DFT results

HfZrO4 [P21], P on Hf's site, an ordered alloy by r2SCAN with HSE06 band edges (remark: this method missed its lab check on levels) => ZPL position for hole capture by a center of charge -1 2.97 eV, reorganization energy for hole capture by the q = -1 defect 1.24 eV, mean phonon energy ħω for hole capture at q = -1 72 meV, Huang–Rhys factor S (lower bound, hole capture, q = -1) 17.3, classical NMP hole-capture barrier (initial charge state -1) 0.60 eV, emission FWHM at 300 K for hole capture in charge state -1 0.75 eV
zinc-blende gallium(III) arsenide [F-43m], Na_Ga defect by HSE06 (remark: may be too deep) => zero-phonon transition energy for electron capture by the q = -1 defect 0.66 eV, reorganization energy for electron capture by the q = -1 defect 0.24 eV, average phonon energy for electron capture in charge state -1 19 meV, lower-bound estimate of the Huang–Rhys parameter S for electron trapping in charge state -1 12.9, configuration-coordinate crossing-point barrier for electron capture by the -1 charge state 0.18 eV, peak emission energy Eem for electron capture at charge -1 (if radiative) 0.42 eV
CuAu-ordered AlGaAs2 [P-4m2], Pb_Ga defect, chemically ordered alloy by DD-RSH-CAM (remark: this method missed its lab check on levels) => ZPL position for hole capture by a center of charge 0 1.45 eV, reorganization energy for hole capture by the q = 0 defect 0.19 eV, mean phonon energy ħω for hole capture at q = 0 29 meV, Huang–Rhys factor S (lower bound, hole capture, q = 0) 6.6, classical NMP hole-capture barrier (initial charge state 0) 2.09 eV, peak emission energy Eem for hole capture at charge 0 (if radiative) 1.26 eV
wurtzite AlN [P63mc], Ru on Al's site by DD-RSH-CAM => ZPL position for hole capture by a center of charge 0 3.23 eV, reorganization energy for hole capture by the q = 0 defect 0.80 eV, mean phonon energy ħω for hole capture at q = 0 83 meV, Huang–Rhys factor S (lower bound, hole capture, q = 0) 9.6, classical NMP hole-capture barrier (initial charge state 0) 1.84 eV, peak emission energy Eem for hole capture at charge 0 (if radiative) 2.43 eV
cristobalite-like germanium(IV) selenide [I-42d], W_Ge defect by r2SCAN+rVV10 with HSE06 band edges => zero-phonon transition energy for electron capture by the q = +1 defect 1.38 eV, reorganization energy for electron capture by the q = +1 defect 0.15 eV, average phonon energy for electron capture in charge state +1 27 meV, lower-bound estimate of the Huang–Rhys parameter S for electron trapping in charge state +1 5.4, configuration-coordinate crossing-point barrier for electron capture by the +1 charge state 2.57 eV, spectral width of the emission at T = 300 K (e⁻ capture, initial q = +1) 0.21 eV
monoclinic gallia, Pd_i defect by HSE06 (remark: a lower state may be missing; this method missed its lab check on levels) => zero-phonon transition energy for electron capture by the q = +2 defect 2.14 eV, reorganization energy for electron capture by the q = +2 defect 2.05 eV, average phonon energy for electron capture in charge state +2 43 meV, lower-bound estimate of the Huang–Rhys parameter S for electron trapping in charge state +2 47.5, configuration-coordinate crossing-point barrier for electron capture by the +2 charge state 0.00 eV
α-germanium, P_i defect by HSE06 (remark: an unsure finite-size correction; a lower state may be missing; a charge may not be stable; this method missed its lab check on levels) => ZPL position for hole capture by a center of charge 0 0.43 eV, reorganization energy for hole capture by the q = 0 defect 0.47 eV, mean phonon energy ħω for hole capture at q = 0 15 meV, Huang–Rhys factor S (lower bound, hole capture, q = 0) 31.5, classical NMP hole-capture barrier (initial charge state 0) 0.00 eV
zinc-blende aluminium phosphide [F-43m], Ge_P defect by HSE06 (remark: not checked against measurements) => zero-phonon transition energy for electron capture by the q = 0 defect 1.42 eV, reorganization energy for electron capture by the q = 0 defect 0.41 eV, average phonon energy for electron capture in charge state 0 43 meV, lower-bound estimate of the Huang–Rhys parameter S for electron trapping in charge state 0 9.5, configuration-coordinate crossing-point barrier for electron capture by the 0 charge state 0.62 eV, peak emission energy Eem for electron capture at charge 0 (if radiative) 1.01 eV
low quartz (silicon dioxide), As_O defect by DD-RSH-CAM (remark: this method missed its lab check on levels) => ZPL position for hole capture by a center of charge -1 7.28 eV, reorganization energy for hole capture by the q = -1 defect 1.02 eV, mean phonon energy ħω for hole capture at q = -1 93 meV, Huang–Rhys factor S (lower bound, hole capture, q = -1) 11.0, classical NMP hole-capture barrier (initial charge state -1) 9.61 eV, peak emission energy Eem for hole capture at charge -1 (if radiative) 6.26 eV
4H-carborundum, Hf_C defect, lattice site of multiplicity 2 and Wyckoff letter b, bonded to 4 Si, bond lengths averaging 1.88 Å by r2SCAN with HSE06 band edges => ZPL position for hole capture by a center of charge +1 2.00 eV, reorganization energy for hole capture by the q = +1 defect 0.29 eV, mean phonon energy ħω for hole capture at q = +1 81 meV, Huang–Rhys factor S (lower bound, hole capture, q = +1) 3.7, classical NMP hole-capture barrier (initial charge state +1) 2.46 eV, emission FWHM at 300 K for hole capture in charge state +1 0.38 eV
2H-tungsten(IV) selenide, Er_W defect by HSE06 (remark: the carriers may be the host's own; not checked against measurements) => zero-phonon transition energy for electron capture by the q = 0 defect 1.10 eV, reorganization energy for electron capture by the q = 0 defect 0.02 eV, peak emission energy Eem for electron capture at charge 0 (if radiative) 1.07 eV, spectral width of the emission at T = 300 K (e⁻ capture, initial q = 0) 0.08 eV
2H-molybdenum(IV) sulfide, Ni_i defect by HSE06 (remark: a lower state may be missing; this method missed its lab check on levels) => zero-phonon transition energy for electron capture by the q = +1 defect 0.96 eV, reorganization energy for electron capture by the q = +1 defect 0.16 eV, average phonon energy for electron capture in charge state +1 38 meV, lower-bound estimate of the Huang–Rhys parameter S for electron trapping in charge state +1 4.2, configuration-coordinate crossing-point barrier for electron capture by the +1 charge state 0.99 eV, peak emission energy Eem for electron capture at charge +1 (if radiative) 0.80 eV
wurtzite indium(III) nitride, Ru_i defect by HSE06 (remark: an unsure finite-size correction; a lower state may be missing; this method missed its lab check on levels) => ZPL position for hole capture by a center of charge +2 0.36 eV, reorganization energy for hole capture by the q = +2 defect 0.66 eV, mean phonon energy ħω for hole capture at q = +2 37 meV, classical NMP hole-capture barrier (initial charge state +2) 0.03 eV
B1 magnesia, Re_Mg defect by DD-RSH-CAM => ZPL position for hole capture by a center of charge +1 5.02 eV, reorganization energy for hole capture by the q = +1 defect 1.29 eV, mean phonon energy ħω for hole capture at q = +1 81 meV, Huang–Rhys factor S (lower bound, hole capture, q = +1) 16.0, classical NMP hole-capture barrier (initial charge state +1) 2.70 eV, peak emission energy Eem for hole capture at charge +1 (if radiative) 3.73 eV
tungstenite (tungsten disulphide) [P63/mmc], Ba_W defect by r2SCAN+rVV10 with HSE06 band edges (remark: not converged with the cell's size) => zero-phonon transition energy for electron capture by the q = 0 defect 1.13 eV, reorganization energy for electron capture by the q = 0 defect 0.10 eV, average phonon energy for electron capture in charge state 0 20 meV, lower-bound estimate of the Huang–Rhys parameter S for electron trapping in charge state 0 5.2, configuration-coordinate crossing-point barrier for electron capture by the 0 charge state 2.54 eV, spectral width of the emission at T = 300 K (e⁻ capture, initial q = 0) 0.18 eV
alpha-arsenic(III) selenide, C_i defect by r2SCAN+rVV10 with HSE06 band edges (remark: a lower state may be missing) => ZPL position for hole capture by a center of charge -1 1.12 eV, reorganization energy for hole capture by the q = -1 defect 0.32 eV, emission FWHM at 300 K for hole capture in charge state -1 0.32 eV